SOGGA gives Mg2CdCo4O7 (space group R3m, rhombohedral) an average DOS within approximately ±0.4 eV of the Fermi level of 0.744 states/eV per atom, a degree of spin polarisation around E_F of -72.98 % and a maximum spin magnetic moment on a single atom of 2.541 μ_B.